Ni2PdPt8 (space group C2/m, #12)
functional: HSE06
calculated band gap: 0.0 eV

RbIrPoO6 (space group P312, #149)
functional: HSE06
calculated band gap: 0.8 eV

K2CdI2Br2 (space group Ama2, #40)
functional: HSE06
calculated band gap: 4.3 eV

Na2La2Ti3O10 (space group I4/mmm)
functional: HSE06
calculated band gap: 3.7 eV
lab value: band gap = 3.5 eV (powder)

K3PaSn2S6 (space group C2/m, #12)
functional: HSE06
calculated band gap: 2.1 eV

CrRh3 (space group Pmmn)
functional: r2SCAN
calculated band gap: 0.0 eV

MgAlTiS4 (space group Imma, #74)
functional: HSE06
calculated band gap: 1.7 eV

ordered K2Se0.5S0.5 (space group R-3m, #166)
functional: HSE06
calculated band gap: 3.1 eV